First-principles data

Crystal & Symmetry & Case & Theory & Result \\
\hline
Sr6CuAg5Zn6 & P-62m & - & DFT-r2SCAN & mean atomic volume 24.3 A^3/atom \\
SrPdP & P63/mmc & (11-20) surface, 6.1 Å film & DFT-r2SCAN & average DOS within approximately ±0.2 eV of the Fermi level 0.866 states/eV per atom \\